r2SCAN+rVV10 predicts that Cs2(SH)I (P21/m) has a Bader volume averaged over Cs sites of 37.9 Å^3, a Bader volume averaged over H sites of 7.0 Å^3, a Bader volume averaged over S sites of 37.3 Å^3 and a Bader volume averaged over I sites of 51.0 Å^3.
r2SCAN predicts that LaRhSb (Pnma) has a Bader volume averaged over La sites of 22.0 Å^3, a Bader volume averaged over Rh sites of 22.8 Å^3 and a Bader volume averaged over Sb sites of 25.7 Å^3.
r2SCAN+rVV10 gives C10H18AgN3O6 (P-1) a Bader volume averaged over Ag sites of 23.7 Å^3, a Bader volume averaged over C sites of 8.8 Å^3, a Bader volume averaged over O sites of 16.9 Å^3, a Bader volume averaged over N sites of 11.2 Å^3 and a Bader volume averaged over H sites of 4.3 Å^3.
r2SCAN+U+rVV10 predicts that Tl2CuCrBr6 (Fm-3m) has a Bader volume averaged over Tl sites of 30.8 Å^3, a Bader volume averaged over Cu sites of 11.9 Å^3, a Bader volume averaged over Cr sites of 10.4 Å^3 and a Bader volume averaged over Br sites of 30.6 Å^3.
r2SCAN+rVV10 predicts that C17H16BrNO (P21) has a Bader volume averaged over C sites of 10.0 Å^3, a Bader volume averaged over H sites of 6.4 Å^3, a Bader volume averaged over O sites of 17.9 Å^3, a Bader volume averaged over N sites of 12.3 Å^3 and a Bader volume averaged over Br sites of 36.5 Å^3.
r2SCAN gives Cu6AuSi2 (C2/m) a Bader volume averaged over Cu sites of 11.8 Å^3, a Bader volume averaged over Au sites of 19.7 Å^3 and a Bader volume averaged over Si sites of 13.2 Å^3.
r2SCAN+U predicts that MnSbO4 (I41md) has a Bader volume averaged over Mn sites of 8.0 Å^3, a Bader volume averaged over Sb sites of 8.9 Å^3 and a Bader volume averaged over O sites of 12.2 Å^3.
r2SCAN+rVV10 gives MgAu2HF11 (P21/c) a Bader volume averaged over Mg sites of 4.5 Å^3, a Bader volume averaged over Au sites of 14.4 Å^3, a Bader volume averaged over H sites of 0.9 Å^3 and a Bader volume averaged over F sites of 15.1 Å^3.
r2SCAN+rVV10 predicts that BaZnBi2 (P4/nmm) has a Bader volume averaged over Ba sites of 28.7 Å^3, a Bader volume averaged over Zn sites of 18.4 Å^3 and a Bader volume averaged over Bi sites of 39.7 Å^3.
r2SCAN predicts that BaGaSn (P3m1) has a Bader volume averaged over Ba sites of 30.2 Å^3, a Bader volume averaged over Ga sites of 28.3 Å^3 and a Bader volume averaged over Sn sites of 37.5 Å^3.
r2SCAN predicts that Na3Th2PuN6 (C2/m) has a Bader volume averaged over Na sites of 9.3 Å^3, a Bader volume averaged over Th sites of 19.9 Å^3, a Bader volume averaged over Pu sites of 14.5 Å^3 and a Bader volume averaged over N sites of 18.1 Å^3.
r2SCAN+rVV10 predicts that Cs2MgSnBr6 (Fm-3m) has a Bader volume averaged over Cs sites of 40.2 Å^3, a Bader volume averaged over Mg sites of 5.9 Å^3, a Bader volume averaged over Sn sites of 21.8 Å^3 and a Bader volume averaged over Br sites of 39.4 Å^3.